DFT results

- CoF8Pb [R-3]: r²SCAN computed energy gap 0.99 eV
- CaF4O4P2 [C2/c]: r²SCAN+rVV10 density 3.36 g/cc, E_hull (compound itself excluded from the hull) 57 meV atom⁻¹, cohesive energy per atom 5.11 eV atom⁻¹
- NaRhSe2 [P-3m1]: r²SCAN net magnetic moment μ 0.00 μB/atom
- CuP3Si2 [Cc]: HSE06 with spin-orbit coupling ΔE_g (smallest vertical gap minus band gap, HSE06 with SOC) 0.00 eV, spin–orbit lowering of the HSE06 gap E_g 0.00 eV
- Y2Fe9Si8 [R-3m]: r²SCAN density 5.95 g/cc, cohesive energy per atom 5.01 eV atom⁻¹, total DOS at the Fermi energy 0.49 per eV per atom
- O6ScSr2U [I4/m]: PBE density 6.28 g/cc, cohesive energy per atom 6.48 eV atom⁻¹
- Ba2CaO6Os [Fm-3m]: r²SCAN shear modulus G 61.3 GPa, elastic modulus 158 GPa
- Ba2CrOsO6 [P63mc]: r²SCAN+U computed energy gap 1.30 eV